Computed values

HSE06 ΔSCF on r2SCAN+rVV10 geometries gives a C atom (bonded to H and 2 C) of intact adsorbed acetylacetone (enol) on clean (101) face of TiO2 in the anatase structure (coverage 0.86 × 10¹⁴ cm⁻²) a core-level C 1s binding energy (from the vacuum level of the adsorbate-free surface, calibrated to one measured line) of 290.52 eV.
PBEsol ΔSCF on r2SCAN+rVV10 geometries predicts that a C atom (in C9H17N2Zr; bonded to H, 2 C and Zr; one of 5 alike) of the adsorbed product of the step O-H* + ZrCp(NMe2)3 → O-Zr(C5H5)(NMe2)2* + HNMe2 on hydroxylated monoclinic HfO2(-111), with 2.3 terminal OH, 2.3 bridging OH and 2.3 H2O per nm² (coverage 0.76 per nm²) (remark: its lab check passed, but had no case like this; the product may have lower forms) has a core-level C 1s binding energy (from the vacuum level of the adsorbate-free surface, calibrated to one measured line) of 289.37 eV.
HSE06 ΔSCF on r2SCAN+rVV10 geometries predicts that a C atom (bonded to O and 2 C; one of 2 alike) of intact adsorbed acetylacetone (enol) on bare zinc-blende ZnS(110) (coverage 0.82 × 10¹⁴ cm⁻²) (remark: its lab check passed, but had no case like this; less sure, as electrons probably drifted into a level that the hole pulls down) has a core-level C 1s binding energy (from the vacuum level of the adsorbate-free surface, calibrated to one measured line) of 293.21 eV.
r2SCAN ΔSCF on r2SCAN+rVV10 geometries gives a C atom (bonded to O and 3 C; C-O 1.44 Å, C-C 1.53 Å; one of 3 alike) of intact adsorbed Hf(OtBu)4 on clean Mo(110) (coverage 0.65 × 10¹⁴ cm⁻²) (remark: its lab check passed, but had no case like this) a core-level C 1s binding energy (from the Fermi level, calibrated to one measured line) of 286.85 eV.